Simulation summary

With r2SCAN, we obtain for S migration by the vacancy mechanism in SiC [F-43m] (3C, on Si's site, paired with a vacancy of Si, charge 0, unpaired electrons: 2) an Em (3D) of 4.61 eV and a max. ETS over solute jumps of 1.34 eV. With r2SCAN with HSE06 band edges, we obtain for a Se-for-P substitution in yttrium pentaphosphide [P21/m] (Wyckoff 4f, x = 0.29, y = 0.53, z = 0.4) (remark: further charges may be stable) a (+1/0) thermodynamic transition level above the valence band edge of 0.67 eV and a donor ionization energy (+1/0) of 0.04 eV. With r2SCAN+U, we obtain for Ag2CuFeF7(001) [C2/c] (terminated by half a layer of F, with F and F beneath) an average surface formation energy of 0.36 J m⁻², an energy of occupied surface states above the valence band maximum of 0.19 eV, an empty surface state depth below EC of 0.16 eV and a mean tensile surface stress τ (in-plane average) of 0.6 N/m. Calculations on langasite-type STGS(10-10) (O-terminated, with Sr beneath) with r2SCAN yield an energy of occupied surface states above the valence band maximum of 1.13 eV and a mean tensile surface stress (τ11 + τ22)/2 of -0.8 N/m.